Calculations on PdAgS4 in P2/c with MACE-MPA-0 (machine-learned potential) (remark: doubtful: it relaxed to a cell whose proportions differ from the given one's by over 8%; without LO-TO splitting) yield an ω_max(Γ) of 427 1/cm.

Calculations on the point defect Pd_{V} (site 3 of 3) in BaV3O8 in P21/m, No. 11 (sublattice concentration 1/12) with DFT-r2SCAN yield an a of 7.420 Å, a unit cell dimension b of 5.553 Å, a c-axis lattice parameter of 8.207 Å, an avg. dopant–NN distance of 1.921 Å and a volumetric strain based on volume per atom of 0.432 %.

Calculations on the point defect Ga_{Al} in FeAlGe in P4/nmm, No. 129 (sublattice concentration 1/8) with DFT-r2SCAN yield a N(E) within ~0.4 eV of E_F of 0.585 states/eV per atom.

Calculations on ordered AgInTe1.75Se0.25 in P1, No. 1 with DFT-PBEsol yield a volume of 32.4 Å^3/atom.